First-principles data

Crystal  System  Functional  Closest C(ads)–Rh(surf) contact [angstrom]  d_max(C-C) within the adsorbate [angstrom]  C–H bond distance in the adsorbate [angstrom]
CCHC on Rh(111) with 4.0 preadsorbed I atoms per nm²  supercell area of 1.01 nm²  rev-vdW-DF2  1.94  1.46  1.10